DFT results

| formula | symmetry | case | method | result | measured |
|---|---|---|---|---|---|
| Ti₂HfSn | Cmcm, No. 63 | - | PET-OMat-S (machine-learned potential) | min. optical phonon freq. at Γ (imag. as negative) 82.69 cm-1 | - |
| tetragonal SiS2 | I-42d | +1% uniaxial strain along [100] | PET-OMat-S (machine-learned potential) | min. optical phonon freq. at Γ (imag. as negative) 106.2 cm-1 | - |
| rock-salt MgSe | Fm3̄m, No. 225 | +3.6% strain along [001], no Poisson relaxation | PBEsol | min. optical phonon freq. at Γ (imag. as negative) 118.3 cm-1; ε_∞ (isotropic average) 6.669; zero-frequency electronic refractive index (directional average) 2.583; birefringence (n_e − n_o) 0.024 | unstrained MgSe (halite type, Fm-3m): refractive index 2.48 (at 589 nm); unstrained MgSe (rock-salt, Fm-3m): electronic permittivity 5.95 |
| Ca₄AsSbO | I4mm, No. 107 | +1.6% biaxial strain parallel to (100), zero out-of-plane strain | MACE-MPA-0 (machine-learned potential) | min. optical phonon freq. at Γ (imag. as negative) 75.52 cm-1 | - |